DFT results

Ba2LaTaO6 in #148
functional: HSE06 hybrid DFT
calculated VBM–CBM gap: 5.16 eV